formula; space group; case; functional; remark; result
Nb4NiSi; P4/mcc; -; PBEsol; -; volume 15.6 Å^3/atom
ordered Ge1.5Si1.5N4; Pm, monoclinic; neutral Ge monovacancy (site 1 of 3), periodic cell with 28 atoms; LDA; doubtful: the moment doesn't fit the electron count, so bands are partly filled on this k-mesh; "M_tot per cell 3.758 μB; maximum atom-resolved spin moment 0.340 μB"
Zr2CN; P4/mmm; (110) surface, 9.2 Å film; LDA; -; density of states within about 0.2 eV of the Fermi energy 0.193 states/eV per atom
TaNbC; P3m1, trigonal; vanadium incorporated on the Nb sublattice, on 1 of 9 sublattice sites; PBEsol; -; ΔE_sub 0.36 eV
W3S4Se2; Cm, monoclinic; free-standing 2D crystal, 1L; PBE; doubtful; ionisation energy 5.74 eV
ordered Si0.5Ge2.5P4; Pm, monoclinic; -; PET-OMAD-S (machine-learned potential); -; E_form 0.20 eV atom⁻¹
B2 NiMn(110) slab; -; d_slab = 10.3 Å; PBE; -; "average nearest-neighbour interatomic distance 2.483 Å; film thickness measured between the outermost atomic centers 8.350 Å; shortest nearest-neighbor distance 2.416 Å"
Hf2ZrS2Se4; Cm, monoclinic; free-standing 2D crystal, 1L; MACE-MPA-0+D3(BJ) (machine-learned potential); -; cleavage energy 0.43 J/m²